Simulation summary

Calculations on the reaction Ni(CH3NC(CH3)NCH2)(Me-amd)* → Ni(Me-amd)* + CH3NC(CH3)NCH2* on Ni/Si-terminated NiSi(010) (axes b < a < c) (Me-amd: N,N'-dimethylacetamidinate) with harmonic transition-state theory on rev-vdW-DF2 (remark: this method missed its lab check on barriers; the surface itself rearranges; the path may rise further; only an estimate, as no saddle converged) yield a decadic logarithm of the forward rate coefficient in s⁻¹ at 200 °C of 11.8, a decadic logarithm of the forward rate coefficient in s⁻¹ at 300 °C of 11.9, a decadic logarithm of the forward rate coefficient in s⁻¹ at 400 °C of 11.9 and a log10(k_rev/s⁻¹) at 300 °C, per site at unit coverages of 2.1. Calculations on MoCl₅* dissociation to MoCl₄* + Cl* on H/Mo(321) with 10.8 H atoms/nm² (lateral cell area: 1.11 nm²) with harmonic transition-state theory on rev-vdW-DF2 (remark: this method missed its lab check on clean surfaces' barriers; it may split as it lands; the saddle has no imaginary mode on a rigid slab; the layer rearranges into a higher form than its reference, and a lower one may exist; may be too fast, as any rise to the separated fragments isn't counted; further bonds break past the saddle) yield a decadic logarithm of the forward rate coefficient in s⁻¹ at 200 °C of 10.0, a decadic logarithm of the forward rate coefficient in s⁻¹ at 300 °C of 10.5 and a decadic logarithm of the forward rate coefficient in s⁻¹ at 400 °C of 10.8.